iron nickel germanide (Fe3Ni12Ge) (Im-3m), (111) face by r2SCAN → surface energy 2.11 J/m2
TmAgTe2 (P-3m1), (10-11) surface, another cut by r2SCAN+rVV10 (remark: may be polar) → surface energy 0.63 J/m2
magnesium mercury selenide (MgHg2Se3) (Imm2), (100) face by r2SCAN+rVV10 → surface energy 0.41 J/m2
Hf-Tc-Ga compound Hf2TcGa2 (P4/mbm), (111) face by r2SCAN → surface energy 2.19 J/m2
YbB12 (Fm-3m), (211) surface by r2SCAN+rVV10 → surface energy 3.24 J/m2
Pt-In compound PtIn (P6_3/mmc), (21-30) face by r2SCAN → surface energy 1.11 J/m2
GaAlAsP(001) slab (I2_12_12_1) by r2SCAN → surface energy 1.07 J/m2
LuFe4B (P6/mmm), (11-21) surface by r2SCAN → surface energy 2.45 J/m2
titanium telluride (Ti5Te8) (C2/m), (010) face by r2SCAN → surface energy 0.39 J/m2
Mg2CdTeSe2 (P3m1), (10-10) surface by r2SCAN+rVV10 → surface energy 0.63 J/m2
Th2CI3(10-1) slab (C2/m) by r2SCAN+D4 → surface energy 0.15 J/m2
Y-Mn-Co compound Y2Mn2Co15 (R-3m), (11-20) face by r2SCAN → surface energy 2.15 J/m2
SbTeSe3(012) slab (P2_1/m) by r2SCAN+rVV10 (remark: perhaps lowered by a distortion) → surface energy 0.19 J/m2
Ca2InAsN4(110) slab (Pmn2_1) by r2SCAN → surface energy 0.87 J/m2
Hg2CdSe2S(310) slab (Cmc2_1) by r2SCAN → surface energy 0.22 J/m2
Ca-Ag-In compound CaAg5In (Pnma), (100) face by r2SCAN → surface energy 0.91 J/m2